Calculated properties

| Crystal | System | Theory | Remark | Common logarithm of the forward rate coefficient in s⁻¹, with zero-point correction, at 125 °C | Common logarithm of the forward rate coefficient in s⁻¹, with zero-point correction, at 400 °C | log10 kr (s⁻¹, ZPE-corrected, T = 125 °C) | log10 kr (s⁻¹, ZPE-corrected, T = 400 °C) |
|---|---|---|---|---|---|---|---|
| O vacancy near the interface of SiO2 on Si0.75Ge0.25(001) strained to Si | 0.9 Å into the Si0.75Ge0.25 from interface 1, total charge 0, reaction: Si-Si + HCl → Si-Cl + H-Si | r2SCAN + transition-state theory with a kT/h prefactor | one path at one site in one model; an end point may not be fully relaxed; more than one step, with one saddle converged; not checked against measurements | 7.6 | 10.0 | -7.0 | 1.3 |